DFT results

| Formula | Symmetry | System | Theory | Remark | Lowest eigenvalue of the elastic dipole tensor in charge state -1, with the Fermi level at the VBM (positive for lattice expansion) [eV] | Elastic dipole tensor, middle principal component, q = -1, E$_{F}$ at VBM, positive if the defect expands the lattice [eV] | Elastic dipole tensor, max. principal value (q = -1, E$_{F}$ at VBM, > 0 for expansion) [eV] |
|---|---|---|---|---|---|---|---|
| α-Al$_{2}$O$_{3}$ | R$\bar{3}$c | Ga$_\text{Al}$-Si$_\text{Al}$ complex, global-minimum configuration found for each charge state | r2SCAN meta-GGA | not checked against measurements | 7.8 | 23.8 | 23.8 |